Within HSE06, Au on the Si site in 4H-carborundum [P6_3mc] (4H polytype, charge -2, spin 1/2, on the hexagonal site of Si, about Cs symmetry, nucleus: Au with 4 C at 2.14 to 2.17 Å, part of the defect and with the most spin) (remark: transition-metal guests' couplings missed their lab check; the orbital term is left out, and may be large) is found to have an A_iso(¹⁹⁷Au) of -65.1 MHz and a dipolar part T of the ¹⁹⁷Au hyperfine coupling (A∥ = a_iso + 2T) of 20.7 MHz.